r2SCAN+rVV10 run on wurtzite GaN alloyed with La at 4.17% of the cation sites, unstressed, disorder represented by a single Ga46La2N48 quasirandom cell (remark: not checked against measurements) finished: low-frequency dielectric constant for E ⊥ c, clamped cell = 10.35, clamped static relative permittivity along the c axis = 11.45